Computed values

Within r2SCAN, vacant O site near the boundary between non-crystalline Al2O3 and non-crystalline SiO2 (distance to interface 2 = 5.4 Å, in a-Al2O3, Al coordination number 2) (remark: one site in one model; the glass itself may hold the carrier; a nearby site is lower; a lower state of another sort isn't counted; includes a wider rearrangement of the stack; not converged with the cell's size; a lower structure may be missing; the same calculation in HSE06 missed its lab check) is found to have a +2/0 trap level above the valence band edge of amorphous Al2O3 of 3.42 eV.